First-principles data

Formula; Symmetry; System; Theory; Result
monoclinic Sr2Ge3O8; C2/m, no. 12; hole-type charge carriers; r²SCAN+SOC; "highest power factor over relaxation time (300 K) 18 ×10¹⁰ W/(m K² s); highest power factor over relaxation time (600 K) 22 ×10¹⁰ W/(m K² s); highest power factor over relaxation time (900 K) 23 ×10¹⁰ W/(m K² s)"
Sr2Bi2O5; Pnma; holes; HSE06+SOC; "Seebeck coefficient at 900 K (doping 1e+18 per cm³) 751 μV/K; Seebeck coefficient at 900 K (doping 1e+19 per cm³) 553 μV/K; Seebeck coefficient at 900 K (doping 1e+20 per cm³) 355 μV/K; Seebeck coefficient at 900 K (doping 1e+21 per cm³) 167 μV/K"
rhombohedral ZnInAsSe; R3m, no. 160; -; HSE06+SOC; "undoped Seebeck coefficient with scattering by density of states (600 K) -753 μV/K; undoped Seebeck coefficient with scattering by density of states (900 K) -509 μV/K"
Bi3InSe6; R3m; at 300 K; r²SCAN+rVV10; "frequency below which heat is carried (50%) 28 cm-1; frequency below which heat is carried (90%) 94 cm-1"